Simulation summary

At the BEEF-vdW level, the nickel zinc antimonide Ni<sub>2</sub>ZnSb [Fm-3m] (remark: without LO-TO splitting) shows a highest Γ-point phonon frequency of 164 cm^-1.